PBEsol on HSE06 geometries predicts that the point defect Rh_Ga in wurtzite gallium nitride in P6_3mc (charge +1, spin 1/2, about C1 symmetry, nucleus: Ga with 4 N at 1.93 to 1.94 Å, 3.27 Å from the atom with the most spin) has a quadrupole coupling eQVzz/h of ⁶⁹Ga of 7.93 MHz and a net spin on the atom (in its Voronoi cell) of 0.014 electrons.